Calculated properties

rev-vdW-DF2//r2SCAN+rVV10 predicts that the reaction O-H* + SiH3Cl → O-SiH2Cl* + H2 on methylated amorphous SiO<sub>2</sub> with 2.8 Si-CH<sub>3</sub>/nm² and 1.4 OH/nm² (model of SiOCH) (1.45 nm² supercell) (remark: not checked against measurements; one patch of a glass that a learned potential made; the slab may have a lower form) has an energy of the adsorbed products relative to the separated reactants of -1.23 eV, an E(separated products) − E(separated reactants) of -1.14 eV and a desorption energy of the gaseous by-product of 0.09 eV.
ωB97M-V//ωB97X-D3(BJ) gives the gas-phase dissociation Hf(NEtMe)3⁻ → Hf(NEtMe)2 + NEtMe⁻ (remark: not checked against measurements; more diffuse functions might bind the anion more) a D(0 K) of 3.28 eV.
a collision-limit estimate on ωB97M(2)//PBE0-D3(BJ) gives the gas-phase reaction Mg(Me-amd)2 → Mg(Me-amd) + Me-amd (Me-amd: N,N'-dimethylacetamidinato) (remark: not checked against measurements) a maximum possible log10 k∞ at 200 °C, k∞ in s⁻¹ of -27.0, a maximum possible log10 k∞ at 300 °C, k∞ in s⁻¹ of -18.7 and a maximum possible log10 k∞ at 400 °C, k∞ in s⁻¹ of -13.0.
r2SCAN+rVV10 gives a free-standing (001) film of 8 cation layers cut from polar orthorhombic (Pca21) ZrO2 (polar axis c, bare, faces named by its polarization as cut) (remark: not checked against measurements; the film left that phase as it relaxed, and what it became depends on the search) a mean cation Bader charge Q<sub>B</sub> in cation layer 7 from the positively polarised surface of 2.66 e and a mean cation Bader charge Q<sub>B</sub> in cation layer 8 from the positively polarised surface of 2.60 e.